GaAl3O6 in No. 148 (R-3 ordering, 12% unlike pairs) was studied in DFT-PBEsol, where its ΔE relative to the R3 configuration equals 1.464 meV per atom.